First-principles data

Crystal, Space group, Case, Theory, Remark, Result
Ca2In3GaTe8, Pm, "+3.6% biaxial strain in the (010) plane, other dimensions held", PBEsol, without LO-TO splitting, highest Γ-point phonon frequency 200 cm^-1
LaZrTaO6, P-31c, on the lattice of LaTiTaO6, PBEsol, -, softest optical mode frequency at q = 0 (negative if unstable) 55.91 cm^-1; ε∞ (isotropic average) 4.624; orientationally averaged refractive index in the long-wavelength limit 2.150; double refraction (ne − no) -0.140
Cs5CuSb2, No. 166, -, PET-OMat-S (machine-learned potential), -, incompressibility 12 GPa
Pd4CuGaP, No. 123, -, HSE06, -, calculated band gap Eg 0.00 eV